First-principles data

Within DFT-HSE06, HgS2Zn in #31 ((001)-plane biaxial strain: -1.5%) is found to have a frequency of the lowest Γ-point optical mode (negative values denote imaginary frequencies) of 20.19 cm⁻¹.
Within DFT-PBEsol, CdF2I2Rb2 in #139 is found to have an elastic stiffness coefficient c33 of 20.88 GPa, an elastic stiffness coefficient c44 of 3.90 GPa, a Poisson's ratio (Hill) of 0.281, a longitudinal acoustic velocity (polycrystalline average) of 2.435 km/s, a transverse acoustic velocity vT in polycrystalline form of 1.345 km/s and an elastic-constant Debye temperature TD of 147.0 K.
AgCuLi in #156 was studied in rMS-RPBEl, where its density of states within about 0.2 eV of the Fermi energy equals 0.286 states/eV per atom and its mean carrier speed at the Fermi energy equals 10.42 10⁵ m/s.
Within DFT-PBEsol, Ba2MgS3 in #164 is found to have an incompressibility of 53 GPa.
Within SCAN0, Al2AuCuO4 in #187 is found to have a calculated E_gap of 3.15 eV.
Within optB88-vdW, Bi2Pd in Fm-3m is found to have a density of states within about 0.2 eV of the Fermi energy of 0.375 states/eV per atom and a mean carrier speed at the Fermi energy of 8.282 10⁵ m/s.
Within DFT-r2SCAN, Fe5Hf in #216 (under an applied pressure of 5 GPa) (remark: without LO-TO splitting) is found to have an ω_max(Γ) of 430 cm⁻¹.
O8Sr3TaV in #160 was studied in DFT-r2SCAN (remark: doubtful), where its effective mass of electrons equals 5.77 m_e.